DFT results

We ran DFT-HSE06 on Ca4SeS2Te (space group Pmmm) and found that its calculated lowest direct bandgap is 2.729 eV.
We ran M06-2X on InSb (space group P42/mnm) and found that its calculated lowest direct bandgap is 2.836 eV. When InSb (ZnS type, F-43m) is measured, the band gap is 0.17 eV (298 K).
When Ga5P4As (space group R3m) is calculated with r2SCAN+SOC, the calculated lowest direct bandgap is 1.640 eV. When GaP0.8As0.2 (alloy, F-43m) is measured, the smallest direct gap is 2.44 eV (polycrystal, 1e+17 carriers per cm³, 300 K, electroreflectance).
We ran DFT-HSE06 on Ca4N2ClI (space group R-3m) (+1.2% biaxial strain in the (11-20) plane) and found that its calculated lowest direct bandgap is 3.355 eV, its ΔE vs. the undeformed cell is 2.272 meV/atom and its mean in-plane stress σ_∥ (positive = tensile) is 1.421 GPa.
We ran DFT-PBEsol on GaPtV (space group F-43m) and found that its calculated lowest direct bandgap is 0.336 eV.
When AlNaAsH (space group P63mc) ([11-20] axis strained uniaxially by -2%) is calculated with GW (G₀W₀@r2SCAN), the calculated lowest direct bandgap is 3.905 eV.
We ran HISS on ordered W0.5Mo0.5S0.25Se1.75 (space group P3m1) and found that its calculated lowest direct bandgap is 0.998 eV.
We ran TM on Li3PS4 (space group I-42m) (in the Li3PSe4 lattice) and found that its calculated lowest direct bandgap is 2.955 eV.
When AlAuSe2 (space group I-42d) is calculated with HISS, the calculated lowest direct bandgap is 1.579 eV.
We ran DD-RSH-CAM on SnGe4O9 (space group C2) and found that its calculated lowest direct bandgap is 5.977 eV.
We ran evGW0@r2SCAN on CsIF6 (space group R-3) (+2% biaxial (10-10) strain at constant perpendicular cell length) and found that its calculated lowest direct bandgap is 7.477 eV.
When RbBrF2 (space group P63/mmc) (strained +2.25% in shear between [0001] and [1-100]) is calculated with DFT (LDA), the calculated lowest direct bandgap is 2.692 eV.
When ordered AlP0.5Sb0.5 (space group R3m) (pressure: 4 GPa) is calculated with mTASK, the calculated lowest direct bandgap is 2.177 eV.
When PtSeSO8 (space group Cm) (+1.6% (010) biaxial strain) is calculated with HISS, the calculated lowest direct bandgap is 4.623 eV.
We ran DFT-HSE06 on HgZnSe2 (space group P63mc) and found that its calculated lowest direct bandgap is 0.730 eV.
When TiMgLi2Se4 (space group P2/m) is calculated with DFT-HSE06, the calculated lowest direct bandgap is 0.690 eV and the directionally averaged hole effective mass (harmonic mean) is 0.354 m_0.
When AgCuSc2Se4 (space group Cm) (pressure: 6 GPa) is calculated with HISS, the calculated lowest direct bandgap is 1.989 eV.
We ran DD-PBE0+SOC on chalcopyrite MgSiP2 and found that its calculated lowest direct bandgap is 2.017 eV. Experiment gives MgSiP2 (I-42d) a band gap of 2.03 eV (chalcopyrite).
When ScSnIO6 (space group P312) (-1.2% biaxial strain in the (0001) plane) is calculated with DFT-r2SCAN, the calculated lowest direct bandgap is 1.576 eV.
We ran WC on BiHgSrK (space group F-43m) and found that its calculated lowest direct bandgap is 0.734 eV.
When VPO5 (space group P4/nmm) is calculated with PBEsol+U+D3(BJ)-ATM, the calculated lowest direct bandgap is 2.022 eV.
When AgAuAl2O4 (space group P-6m2) (at 5 GPa) is calculated with DFT-HSE06, the calculated lowest direct bandgap is 2.618 eV.
When YSH (space group P63/mmc) (-2% (11-20) biaxial strain) is calculated with DFT-r2SCAN, the calculated lowest direct bandgap is 2.318 eV.
We ran evGW@r2SCAN on In2LaNaBr6 (space group R3) and found that its calculated lowest direct bandgap is 6.335 eV.